monoclinic arsenic tritelluride, +1% biaxial strain in the (001) plane by HSE06+D3 => length of lattice vector a 14.61 Å, b lattice parameter 4.032 Å, c-axis lattice parameter 9.856 Å, calculated density 6.125 g/cm3, average distance from each atom to its closest neighbor 2.682 Å, shortest bond length from Te to its first coordination sphere 2.624 Å [experimental value: As2Te3 (C2/m): a = 14.4 Å (300 K, on the paper's own axes); unstrained As2Te3 (monoclinic, C2/m): density = 6.25 g/cm³]
ScTiCo2 in I4/mmm by rev-vdW-DF2 => density of states within about 0.4 eV of the Fermi energy 0.804 states/eV per atom, DOS spin polarization near E_F 14.43 %, highest spin magnetic moment among all atomic sites 0.708 μB
HfGeP in P4/nmm by HSE06 hybrid DFT => E_form -0.78 eV/atom
Zr2Zn2GaAl in P-6m2 by HSE06 hybrid DFT => bulk modulus 115 GPa
CdZn3SnO6 in R3m by SevenNet-0+D3(BJ) (machine-learned potential) => C44 29.70 GPa, Hill-averaged Poisson ratio 0.393, polycrystalline longitudinal sound velocity 5.391 km s⁻¹, aggregate shear-wave velocity V_S 2.261 km s⁻¹, elastic-constant Debye temperature T_D 324.7 K
ZrV2B6 in P6/mmm by rev-vdW-DF2 => density of states within about 0.2 eV of the Fermi energy 0.403 states/eV per atom
monoclinic Ga2S3 in Cc, -0.5% uniaxial strain along [010] by rev-vdW-DF2 => theoretical lowest direct band-gap energy E_dir 1.695 eV [experimental value: unstrained Ga2S3 (α, monoclinic, Cc): optical gap = 3.44 eV]
Pd6In3Hf2Ga in Cmmm by HSE12s => theoretical E_gap 0.00 eV